DFT results

cubic SZn (F-43m), shear displacement of 1/2[1-10] across the (110) slip plane by r2SCAN => magnitude of the slip displacement vector 3.812 Å
gaseous SiF4⁻, doublet, anion of: silicon tetrafluoride by ωB97X-D3(BJ) (remark: the ion is at best metastable) => Si partial atomic charge (Hirshfeld) 0.20 e, lowest F Hirshfeld atomic charge -0.32 e, maximum F partial atomic charge (Hirshfeld) -0.28 e, Hirshfeld spin density on Si 0.71, lowest Hirshfeld spin population on a single F atom 0.03, highest F Hirshfeld spin population 0.11
BN (F-43m), Si on B's site, charge +1, no free-carrier scattering, 1e20 defects/cm³ by HSE06 (partly with r2SCAN force constants) + T-matrix and Boltzmann transport (remark: the same calculation in r2SCAN missed its lab check on dopants that give free carriers; the defect's scattering is probably a little low) => lattice thermal conductivity (LTC) at T = 200 K 1100 W/mK, lattice thermal conductivity (LTC) at T = 400 K 424 W/mK, lattice thermal conductivity (LTC) at T = 600 K 328 W/mK
isolated neutral Na–Si diatomic system, lowest electronic state found, positive if the Si end is positive by scalar-relativistic r2SCAN => permanent dipole moment (PDM) at R = 0.1 Å 2.65 D, permanent dipole moment (PDM) at R = 0.125 Å 2.31 D, permanent dipole moment (PDM) at R = 0.15 Å 1.97 D, permanent dipole moment (PDM) at R = 0.2 Å 1.46 D, permanent dipole moment (PDM) at R = 0.25 Å 1.19 D, permanent dipole moment (PDM) at R = 0.3 Å 1.10 D
gas-phase reaction Si(NMe2)3(NEt2) → Si(NMe2)3 + NEt2 by a collision-limit estimate on PBE0-D3(BJ) (remark: not checked against measurements) => upper-limit estimate of log10(k∞ / s⁻¹) at T = 200 °C -20.9, upper-limit estimate of log10(k∞ / s⁻¹) at T = 300 °C -13.6, upper-limit estimate of log10(k∞ / s⁻¹) at T = 400 °C -8.4
a-Al2O3/a-InGaZn4O7 stack, O atom (bonded to 1 Ga at 1.87 Å and 3 Zn at 1.94 to 2.12 Å; 2.2 Å into the amorphous InGaZn4O7 from the interface) in a stack by HSE06 ΔSCF (remark: atoms' shifts narrowly missed their lab check; one small model of the interface) => oxygen 1s binding energy minus its average over the interior of the amorphous InGaZn4O7 layer 0.16 eV
TiSi2 (Cmcm), jump of one host Ti atom into a neighboring Ti vacancy, 3.31 Å jump with fractional vector 0, -0.21, 0.5 by RPBE (remark: not checked against measurements) => activation barrier for the jump 4.57 eV
glassy Ga2O3, Ga atom (bonded to 4 O; 3.73 Å from the defect) at an O vacancy holding two H (charge 0; as two H on metals; the missing O was bonded to 3 Ga; nearest metals Ga at 1.8 Å, Ga at 1.8 Å, Ga at 2.5 Å, Ga at 3.1 Å and Ga at 3.5 Å) by r2SCAN (remark: not checked against measurements; a learned potential made the glass; with the core hole its sign may differ) => initial-state gallium 1s core-electron binding energy minus its mean value in the film without defects 0.22 eV, initial-state Ga 1s core-level shift (CLS) from the same atom's binding energy in the pristine structure 0.04 eV
hexagonal B2Re, r2SCAN structure by LAK => Fermi velocity averaged over the Fermi surface 8.76 ×10⁵ m/s
isolated neutral V–Rb diatomic system, lowest electronic state found, relative to the separate atoms by scalar-relativistic LDA (remark: not checked against measurements) => two-body interaction energy at 2 Å separation 1.123 eV, two-body interaction energy at 2.2 Å separation 0.205 eV, two-body interaction energy at 2.4 Å separation -0.326 eV, two-body interaction energy at 2.6 Å separation -0.726 eV, two-body interaction energy at 2.8 Å separation -0.951 eV
isolated neutral Se–In diatomic system, lowest electronic state found, spin-unrestricted by scalar-relativistic ωB97M-V (remark: unlike r2SCAN's) => number of unpaired electrons (nα − nβ) at r = 0.6 Å 1
gaseous PFBr, name: bromofluorophosphorus by ωB97M-V//ωB97X-D3(BJ) => proportion of P 3p character in the vertically ionised molecular orbital 74 %, proportion of Br 4p character in the vertically ionised molecular orbital 17 %, proportion of F 2p character in the vertically ionised molecular orbital 7 %, root-mean-square orbital radius r_rms of the electron removed by vertical ionization 1.6 Å
CH3NCH2 on Si-terminated NiSi2(111) by r2SCAN+rVV10//rev-vdW-DF2 (remark: the same calculation in rev-vdW-DF2 missed its lab check on binding energies) => free energy of adsorption with harmonic vibrational contributions at 200 °C and 10 Pa -0.17 eV, free energy of adsorption with harmonic vibrational contributions at 300 °C and 10 Pa 0.10 eV, free energy of adsorption with harmonic vibrational contributions at 400 °C and 10 Pa 0.36 eV
hydrogen-occupied oxygen vacancy (one H) in a-In-Ga-Zn-O, metal atomic ratio In:Ga:Zn = 2:1:3, charge -1, with H bonded to Zn at 1.61 Å, Zn at 1.86 Å, and 2.46 Å from the nearest O by r2SCAN (remark: a learned potential made the glass; this method's wavenumbers just missed their lab check) => maximum harmonic vibrational wavenumber of H 1626 1/cm, QTAIM charge of H -0.42 e
single Ru impurity in phosphosilicate glass at 1 P : 8 Si, mean over cells' lowest sites by HSE06 on r2SCAN geometries (remark: not checked against measurements; the glass is a bond-switching model) => (2+/3+) level relative to the valence band maximum 0.40 eV, (+/2+) level relative to the valence band maximum 2.54 eV, (0/+) level relative to the valence band maximum 3.95 eV, (-/0) level relative to the valence band maximum 5.17 eV
clean AlN(10-10) surface with an adsorbed Ni_6 cluster, lowest form found, unreacted with the surface by r2SCAN+rVV10 (remark: this method missed its lab check; the program warned about an electronic state) => ΔE for detaching one adatom to infinite separation on the surface 0.77 eV
H adatom on Ir(211) precovered with 9.1 NH per nm², 1.09 nm² cell by RPBE//rev-vdW-DF2 (remark: the same calculation in rev-vdW-DF2 missed its lab check on clean surfaces; the layer rearranges into a higher form than its reference, and a lower one may exist) => E_form (ref. H2(g)) -0.14 eV, adsorption energy penalty vs. the clean surface (positive = weaker binding) 0.51 eV
MoO2Cl2 adsorbed on bare monoclinic ZrO2(-111), coverage 0.75 per nm², intact by r2SCAN+rVV10 (remark: at best metastable, as a reacted form is lower in r2SCAN+rVV10) => shortest Cl(adsorbate)-Zr(surface) bond length 2.60 Å, shortest Mo(adsorbate)-O(surface) bond length 1.86 Å, shortest O(adsorbate)-Zr(surface) bond length 2.15 Å, largest Mo-Cl bond length change upon adsorption 0.288 Å, largest Mo-O bond length change upon adsorption 0.094 Å
Hf0.25Zr0.75O2:Ce (3.12 cat%) in the monoclinic P21/c phase, stress-free, one quasi-random Zr24Hf7CeO64 cell by r2SCAN (remark: not checked against measurements) => direction-averaged optical permittivity 4.85
isolated neutral Na–Tl diatomic system, lowest electronic state found, spin-unrestricted by scalar-relativistic LDA (remark: unlike r2SCAN's) => number of unpaired electrons (nα − nβ) at r = 2.4 Å 0.00, number of unpaired electrons (nα − nβ) at r = 2.6 Å 0.00, number of unpaired electrons (nα − nβ) at r = 2.8 Å 0.00
low quartz (O2Si), tin atom occupying a silicon lattice site complexed with hydrogen in an interstitial position, charge +1, atom: Si with 4 O at 1.59 to 1.71 Å, 2.3 Å from the defect by r2SCAN ΔSCF (remark: such values missed their lab check; the frozen core may make Si's shifts 10 to 20% too large) => Si 2p binding energy shift with respect to the pristine bulk 1.45 eV, Si 2p BE shift due to initial-state effects, relative to the perfect lattice 1.49 eV, final-state contribution to the Si 2p core-level shift relative to the perfect crystal -0.04 eV
gaseous In2(C7H10F6NO2)2(Me)4 (C7H10F6NO2 has SMILES COCCNCC([O-])(C(F)(F)F)C(F)(F)F), from the crystal with space group P21/c, 2 formula units per primitive cell by rev-vdW-DF2 => dipole moment 0.00 D, lowest harmonic frequency 5 1/cm, average In–O bond length 2.323 Å, average In–C bond length 2.162 Å, average In–N bond length 2.535 Å
hexagonal BiPd (P6_3/mmc), r2SCAN structure by PBEsol + Boltzmann transport with a constant mean free path (remark: the same calculation in r2SCAN missed its lab check) => normal Hall coefficient at 295 K (low field along a, negative for n-type conduction) -0.918 ×10⁻¹⁰ m³/C, weak-field ordinary Hall constant at 295 K for a c-axis field (positive if hole-like) -1.76 ×10⁻¹⁰ m³/C, direction-averaged ordinary low-field Hall coefficient RH at 295 K (negative for electrons) -1.20 ×10⁻¹⁰ m³/C
gas-phase dissociation TaCl2(OEt) → TaCl(OEt) + Cl by CCSD(T)//ωB97X-D3(BJ) (remark: not checked against measurements; a ground state's spin is unsure) => BDE at 0 K 4.74 eV